Calculated properties

LAK gives tetragonal YHfCu₂Si₄ [P4mm] (remark: doubtful: it includes the strain energy of another functional's geometry) a formation energy of -0.32 eV per atom.